First-principles data

Calculations on reacted GaEt3 (split into C2H5Ga (on Ir) and 2 × C2H5 (on Ir)) on bare Ir(111) (coverage 0.98 per nm²) with r²SCAN on r²SCAN+rVV10 geometries (remark: other products may be lower) yield a work function Φ of the adsorbate/substrate system of 4.54 eV.
With r²SCAN on r²SCAN+rVV10 geometries, we obtain for reacted SF4 (split into F2S (on Ni) and 2 × F (on Si)) on clean NiSi(010) slab (Miller indices referred to the Pnma cell with b shortest) (adsorbed at a surface density of 0.89 × 10¹⁴ per cm²) (remark: the thin slab distorts; the surface is metastable, as it has a lower form; other products may be lower) a work function Φ of the adsorbate/substrate system of 5.32 eV.
Calculations on intact adsorbed AlH3(NMe3) on bare Cu(111) (coverage 1.14 per nm²) with r²SCAN on r²SCAN+rVV10 geometries (remark: at best metastable, as a reacted form is lower) yield a work function Φ of the adsorbate/substrate system of 2.95 eV.
With r²SCAN on r²SCAN+rVV10 geometries, we obtain for intact adsorbed MeNH2 on clean TiN(100) surface (adsorbed at a surface density of 0.86 × 10¹⁴ per cm²) a work function Φ of the adsorbate/substrate system of 2.17 eV.
Calculations on the adsorbed product of the step WF5* → WF4* + F* (earlier: WF6 dissociates at its bond to F) on clean Rh(111) (adsorbed at a surface density of 1.01 × 10¹⁴ per cm²) with r²SCAN on r²SCAN+rVV10 geometries (remark: the product may have lower forms) yield a work function Φ of the adsorbate/substrate system of 5.75 eV.